When the reaction Ti* + F* + H(Me2amd)(g) → Ti(Me2amd)* + HF(g) (Me2amd = N,N'-dimethylacetamidinate) at a top Ti atom (originally bonded to 4 O and 2 F) on fluorinated anatase TiO$_2$(101), with 10.3 F per nm² (A = 1.16 nm² per surface cell) is calculated with RPBE//r2SCAN+rVV10 (remark: not checked against measurements), the reaction energy ΔE for taking up the ligand is 1.17 eV.
When Hf$_{0.25}$Zr$_{0.75}$O$_2$ in the tetragonal P42/nmc structure with La replacing 6.25% of the cations, charge-balanced by vacancies on 1.56% of the O sites (fully relaxed Zr$_{23}$Hf$_7$La$_2$O$_{63}$ supercell, one special quasi-random structure) is calculated with DFT-LDA (remark: not checked against measurements), the mean optical dielectric constant is 5.44.
We ran r²SCAN on vacancy-mediated silver diffusion in ZrB$_2$ (zirconium diboride) (P6/mmm, No. 191) (substitutional on the Zr site, paired with V_Zr) (remark: not checked against measurements; activation energies built on it missed their lab check) and found that its migration energy in the (001) plane is 4.64 eV, its upper bound on the 3D migration barrier is 8.33 eV and its E$_{saddle}$,max (solute hops) − E$_{min}$ (solute–vacancy pair) is 0.63 eV.
When an O atom (neighbours Ga at 1.96 Å (which has 4 O), Ga at 1.98 Å (4 O), Zn at 1.98 Å (4 O), Zn at 2.24 Å (4 O); 2.81 Å from the defect) at an O vacancy (charge +2; the missing O was bonded to 2 Ga and 2 Zn; nearest metals Zn at 2.1 Å, Ga at 2.5 Å, Zn at 2.5 Å, Ga at 3.3 Å and Ga at 3.3 Å) in amorphous In-Ga-Zn oxide (In:Ga:Zn = 1:3:6) (1 eV broadening, energy scale calibrated to ZnO's measured peak) is calculated with r2SCAN with half a core hole (remark: such values missed their lab check; a learned potential made the glass; includes a lasting rearrangement of the glass), the leading-edge position of the O K-edge XAS at σ$_{abs}$ = 0.25 Mb is 532.35 eV, the spectral centroid E$_c$ of the oxygen K-edge absorption in the range 528 to 548 eV is 538.79 eV, the energy position of peak 1 of 3 in the O K-edge X-ray absorption near-edge structure is 534.7 eV, the photon energy of O K-edge absorption peak 2 of 3 is 537.8 eV and the O K-edge absorption peak energy (3rd of 3 peaks) is 545.1 eV.
We ran ωB97M-V/SMD//B3LYP-D4 with 12 explicit outer waters on the acid dissociation [Mn(SO$_4$)(H$_2$O)$_5$] ⇌ [Mn(SO$_4$)(OH)(H$_2$O)$_4$]⁻ + H⁺ in water (ligand, in any protonation state: sulfate) (remark: this method missed its lab check; the method's mean absolute error on like measurements is 1.6 log units) and found that its acid dissociation exponent at 25 °C is 11.5 and its Δ$_r$G° at 25 °C is 65.7 kJ/mol.
When the band of the Si-O stretch of OH bonded to Si (mixed with the bend of OH bonded to Si; motion of the slab's own bonds; the lower in wavenumber of 2 such; one mode per cell) at the reacting site after the step O-SiMe3* + BCl3 → O-BCl2* + SiMe3Cl (earlier: SiMe3(NMe2) binds at O-H and loses NMe2 as HNMe2) on α-cristobalite SiO2(101) with 4.9 single silanols per nm² (1.6 nm² cell) is calculated with r2SCAN+rVV10 (remark: not checked against measurements; the product may have lower forms), the IR intensity per cell with the field normal to the surface is 13 km/mol.
When zinc at the indium position neighboring aluminum at the indium position (ZnIn–AlIn) in cubic indium(III) oxide (charge 0, spin 1/2, on the In site with 6 O at a mean 2.18 Å and the In site with 6 O at a mean 2.19 Å, about C1 symmetry, nucleus: In with 6 O at 2.13 to 2.27 Å, 4.89 Å from the atom with the most spin) is calculated with PBEsol on HSE06 geometries (remark: a lower, rearranged state exists; the isotropic part lacks core polarization), the A$_{iso}$(¹¹⁵In) is -33.3 MHz and the ¹¹⁵In anisotropic HF coupling A$_{aniso}$ (A∥ = A$_{iso}$ + 2A_aniso) is 1.67 MHz.
We ran HSE06 ΔSCF on an As atom (bonded to 1 O at 1.79 Å, 1 Ga at 2.56 Å and 1 In at 2.70 Å; bonded to the added O; 0.9 Å into the In0.5Ga0.5As from the interface) at an As dangling bond (backed by one As, one Ga and one In) with O in place of the As (charge 0; 1.5 Å into the In0.5Ga0.5As from the interface) in a stack of As-terminated In$_{0.5}$Ga$_{0.5}$As(001) capped with Al$_2$O$_3$ (remark: atoms' shifts narrowly missed their lab check; one small model of the interface; the alloy is an ordered stand-in) and found that its E$_B$(As 3d, with defect) − E$_B$(As 3d, same atom without defect) is 0.25 eV.